{"compound": "LiBr", "system": "sheet, +1.6% in-plane biaxial strain", "method": "PBEsol", "ionization energy [eV]": 7.24}